Simulation summary

crystal, space group, case, method, result
Co2Cu, P-3m1, "(10-10) surface, 10.7 Å film", GGA-PBEsol, surface energy 2.6 J/m²
LiInF4, Pbcn, "(010) surface, 17.6 Å film", GGA-PBEsol, ionization potential 9.3 eV